Simulation summary

When Au4 Mg4 Pt1 (I4/mmm, No. 139) is calculated with EAM (force field) (remark: doubtful: it relaxed to a cell whose proportions differ from the given one's by over 8%), the V/N is 18.3 Å³/atom. When Cu1 Nb4 Rh1 (Cmmm, No. 65) is calculated with r2SCAN-L, the V/N is 16.7 Å³/atom.